First-principles data

Crystal	Space group	Functional	Shear modulus [GPa]	Young's modulus [GPa]
O6Pb2Pt	Pnnm	r2SCAN	47	123